## Co2VO3(PO4) (space group Cm)
r2SCAN+U results
magnitude of e²qQ/h at the V site: 10.9 MHz
frequency of the uppermost V NQR line: 2.30 MHz
phosphorus electric field gradient (Vzz): 3.13 ×10²¹ V/m²
EFG asymmetry parameter η at the P site: 0.28

## GdPdPtIn (space group P63mc)
r2SCAN results
magnitude of e²qQ/h at the Pd site: 59.8 MHz
frequency of the uppermost Pd NQR line: 17.9 MHz
indium electric field gradient (Vzz): 17.4 ×10²¹ V/m²
EFG asymmetry parameter η at the In site: 0.00
magnitude of e²qQ/h at the In site: 324 MHz
frequency of the uppermost In NQR line: 54.1 MHz

## SrMg2Rh (space group Cmcm)
r2SCAN results
magnitude of e²qQ/h at the Mg site: 7.02 MHz
frequency of the uppermost Mg NQR line: 2.04 MHz
rhodium electric field gradient (Vzz): -1.39 ×10²¹ V/m²
EFG asymmetry parameter η at the Rh site: 0.63

## uvarovite (Ca3Cr2Si3O12)
r2SCAN+U results
magnitude of e²qQ/h at the O site: 4.24 MHz
frequency of the uppermost O NQR line: 1.21 MHz

## TiCo2Pd (space group P4/mmm)
r2SCAN results
magnitude of e²qQ/h at the Co site: 45.7 MHz
frequency of the uppermost Co NQR line: 9.79 MHz
palladium electric field gradient (Vzz): -6.96 ×10²¹ V/m²
EFG asymmetry parameter η at the Pd site: 0.00
magnitude of e²qQ/h at the Pd site: 111 MHz
frequency of the uppermost Pd NQR line: 33.3 MHz

## KMnInCl4 (space group P21/m)
r2SCAN+U+rVV10 results
magnitude of e²qQ/h at the Mn site: 12.9 MHz
frequency of the uppermost Mn NQR line: 3.52 MHz
indium electric field gradient (Vzz): -1.84 ×10²¹ V/m²
EFG asymmetry parameter η at the In site: 0.75
magnitude of e²qQ/h at the In site: 34.4 MHz
frequency of the uppermost In NQR line: 5.47 MHz

## Ba2PuO2(AsO4)2 (space group C2/m)
r2SCAN+U results
magnitude of e²qQ/h at the As site: 48.7 MHz
frequency of the uppermost As NQR line: 27.8 MHz

## Sc2Pd5In (space group Pbam)
r2SCAN results
magnitude of e²qQ/h at the In site: 62.5 MHz
frequency of the uppermost In NQR line: 9.90 MHz

## K7Ta(SO4)6 (space group R-3)
r2SCAN results
magnitude of e²qQ/h at the S site: 10.5 MHz
frequency of the uppermost S NQR line: 5.26 MHz

## Ca2InBi2 (space group P63/mmc)
r2SCAN+rVV10 results
magnitude of e²qQ/h at the In site: 101 MHz
frequency of the uppermost In NQR line: 16.8 MHz

## FeGa2Se2S2 (space group C2)
r2SCAN results
magnitude of e²qQ/h at the S site: 16.3 MHz
frequency of the uppermost S NQR line: 8.69 MHz

## MgNi4P2 (space group P42/mnm)
r2SCAN results
magnitude of e²qQ/h at the Ni site: 8.75 MHz
frequency of the uppermost Ni NQR line: 4.38 MHz
phosphorus electric field gradient (Vzz): 2.50 ×10²¹ V/m²
EFG asymmetry parameter η at the P site: 0.19

## CsCuTe3 (space group C2/c)
r2SCAN+rVV10 results
magnitude of e²qQ/h at the Cu site: 30.8 MHz
frequency of the uppermost Cu NQR line: 15.9 MHz

## Rb2ZnSe2 (space group Ibam)
r2SCAN+rVV10 results
magnitude of e²qQ/h at the Zn site: 3.30 MHz
frequency of the uppermost Zn NQR line: 0.920 MHz
selenium electric field gradient (Vzz): -13.2 ×10²¹ V/m²
EFG asymmetry parameter η at the Se site: 0.13

## BaMgZnO3 (space group Cmcm)
r2SCAN results
magnitude of e²qQ/h at the Mg site: 5.64 MHz
frequency of the uppermost Mg NQR line: 1.69 MHz
zinc electric field gradient (Vzz): 1.62 ×10²¹ V/m²
EFG asymmetry parameter η at the Zn site: 0.15
magnitude of e²qQ/h at the Zn site: 4.77 MHz
frequency of the uppermost Zn NQR line: 1.42 MHz

## CePd2In (space group P63/mmc)
r2SCAN results
magnitude of e²qQ/h at the In site: 340 MHz
frequency of the uppermost In NQR line: 56.6 MHz

## CuBS2 (space group I-42d)
r2SCAN results
magnitude of e²qQ/h at the B site: 0.014 MHz
frequency of the uppermost B NQR line: 0.007 MHz
sulfur electric field gradient (Vzz): -11.3 ×10²¹ V/m²
EFG asymmetry parameter η at the S site: 0.92
magnitude of e²qQ/h at the S site: 19.0 MHz
frequency of the uppermost S NQR line: 10.8 MHz

## Sr2Pd4GeSb3 (space group P-4m2)
r2SCAN results
magnitude of e²qQ/h at the Ge site: 49.0 MHz
frequency of the uppermost Ge NQR line: 8.17 MHz

## BaVSi2O7 (space group I4/m)
r2SCAN+U results
magnitude of e²qQ/h at the V site: 13.7 MHz
frequency of the uppermost V NQR line: 2.94 MHz
silicon electric field gradient (Vzz): -1.75 ×10²¹ V/m²
EFG asymmetry parameter η at the Si site: 0.64

## TiMoRh6 (space group P4/mmm)
r2SCAN results
magnitude of e²qQ/h at the Mo site: 0.288 MHz
frequency of the uppermost Mo NQR line: 0.087 MHz

## ordered TiPdGa0.5Al0.5 (space group P-6m2)
r2SCAN results
magnitude of e²qQ/h at the Ga site: 35.4 MHz
frequency of the uppermost Ga NQR line: 17.7 MHz
aluminum electric field gradient (Vzz): 2.82 ×10²¹ V/m²
EFG asymmetry parameter η at the Al site: 0.00
magnitude of e²qQ/h at the Al site: 9.98 MHz
frequency of the uppermost Al NQR line: 2.99 MHz

## NaMnCrF6 (space group P321)
r2SCAN+U results
magnitude of e²qQ/h at the Mn site: 8.91 MHz
frequency of the uppermost Mn NQR line: 2.52 MHz

## CuInZrS3 (space group P21/m)
r2SCAN results
magnitude of e²qQ/h at the In site: 37.4 MHz
frequency of the uppermost In NQR line: 5.76 MHz
zirconium electric field gradient (Vzz): -2.65 ×10²¹ V/m²
EFG asymmetry parameter η at the Zr site: 0.61
magnitude of e²qQ/h at the Zr site: 11.3 MHz
frequency of the uppermost Zr NQR line: 3.18 MHz

## C20H12N2O2 (space group P-1)
r2SCAN+rVV10 results
magnitude of e²qQ/h at the N site: 3.16 MHz
frequency of the uppermost N NQR line: 2.67 MHz

## La4RuSe2S (space group P2/m)
r2SCAN+rVV10 results
magnitude of e²qQ/h at the S site: 3.11 MHz
frequency of the uppermost S NQR line: 1.58 MHz

## Ba2SrSbO6 (space group R-3)
r2SCAN results
magnitude of e²qQ/h at the Sr site: 21.2 MHz
frequency of the uppermost Sr NQR line: 3.54 MHz
antimony electric field gradient (Vzz): 0.22 ×10²¹ V/m²
EFG asymmetry parameter η at the Sb site: 0.00
magnitude of e²qQ/h at the Sb site: 2.84 MHz
frequency of the uppermost Sb NQR line: 0.852 MHz

## LaCu2Zn10 (space group Fmmm)
r2SCAN results
magnitude of e²qQ/h at the Cu site: 8.04 MHz
frequency of the uppermost Cu NQR line: 4.17 MHz

## Rb2BaPb2S4 (space group C2/m)
r2SCAN+rVV10 results
magnitude of e²qQ/h at the Ba site: 40.7 MHz
frequency of the uppermost Ba NQR line: 20.4 MHz
lead electric field gradient (Vzz): -21.0 ×10²¹ V/m²
EFG asymmetry parameter η at the Pb site: 0.04

## SrMgRu2Ge2 (space group P4mm)
r2SCAN results
magnitude of e²qQ/h at the Mg site: 1.16 MHz
frequency of the uppermost Mg NQR line: 0.349 MHz
ruthenium electric field gradient (Vzz): 6.35 ×10²¹ V/m²
EFG asymmetry parameter η at the Ru site: 0.36
magnitude of e²qQ/h at the Ru site: 70.6 MHz
frequency of the uppermost Ru NQR line: 20.7 MHz

## Sr2CaAu (space group Cmcm)
r2SCAN results
magnitude of e²qQ/h at the Ca site: 1.94 MHz
frequency of the uppermost Ca NQR line: 0.408 MHz

## BaMg(CO3)2 (space group R-3)
r2SCAN results
magnitude of e²qQ/h at the Mg site: 0.770 MHz
frequency of the uppermost Mg NQR line: 0.231 MHz
carbon electric field gradient (Vzz): 3.10 ×10²¹ V/m²
EFG asymmetry parameter η at the C site: 0.00
oxygen electric field gradient (Vzz): 12.2 ×10²¹ V/m²
EFG asymmetry parameter η at the O site: 1

## Sc12Ni6P (space group Im-3)
r2SCAN results
magnitude of e²qQ/h at the Ni site: 35.2 MHz
frequency of the uppermost Ni NQR line: 19.6 MHz
phosphorus electric field gradient (Vzz): 0.00 ×10²¹ V/m²